DFT results

Compound & System & Functional & Remark & Ru–C distance in the transition state, breaking bond [angstrom] & ν$_{imag}$ of the transition state (magnitude, slab frozen) [cm⁻¹] & Bader charge on the adsorbate in the transition state (net) [e] & Zero-point energy contribution to the forward activation barrier [eV] \\
\hline
reaction RuCp2* → Ru(Cp)* + (Cp)* on Ru(0001) precovered with 3.8 CO per nm² & 1.59 nm² surface supercell & rev-vdW-DF2 & the saddle is mainly another motion than the bond's breaking & 2.21 & 77 & 0.10 & -0.08 \\